First-principles data

When Ba substituting for Ca in CaF2 [Pnma] (12.5% Ba) is calculated with GW (G0W0@r²SCAN), the computed largest gap near E_F is 10.83 eV and the computed occupied-unoccupied gap is 10.83 eV. Measurements on undoped CaF2 (Fm-3m) find a band gap of 12.6 eV.

When a neutral In vacancy (VIn) (site 3 of 3) in Al2 In3 N3 P2 [Cm, No. 8] (30-atom supercell) is calculated with PBEsol (remark: doubtful: the moment doesn't fit the electron count, so bands are partly filled on this k-mesh), the cell spin magnetic moment is 0.833 Bohr magnetons and the largest single-site spin moment (m_max) is 0.241 Bohr magnetons.

When a (112̄0)-oriented surface of Ir1 O6 Po1 Rb1 [P312, No. 149] (thickness t = 5.5 Å) is calculated with r2SCAN, the surface energy per unit area is 0.35 J/m².

We ran PBEsol on a neutral W-on-Zn antisite in Nb6WZn [I4/mmm] (32-atom cell) and found that its mean density of states in a window of roughly ±0.4 eV centred on E_F is 0.936 states/eV per atom.